DFT results

Crystal & Symmetry & Case & Method & Remark & Result \\
\hline
γ-PbGe4O9 & - & - & HSE06 & - & bulk modulus 113 GPa \\
Sn2PbMgTe4 & Imma, no. 74 & Imma ordered phase, 46% dissimilar pairs & PBE0 & - & computed band gap 0.8 eV \\
InBiSb2Te6 & C2, no. 5 & C2 ordered phase, 54% dissimilar pairs & PET-OMAD-S (machine-learned potential) & doubtful & energy relative to the Imm2 order with 67% unlike pairs -1.592 meV/atom \\
NiPdPtMn & P2/m, no. 10 & - & r2SCAN+rVV10 & - & density of states within about 0.2 eV of the Fermi level 0.590 states/eV per atom; mean Fermi velocity 4.898 10⁵ m/s; spin polarisation near the Fermi level -44.32 %; largest spin moment on one atom 4.026 μB \\